Simulation summary

formula, space group, system, method, computed smallest direct gap [eV]
SnCdS2, Pm, on the lattice of SnGeS2, HSE, 1.297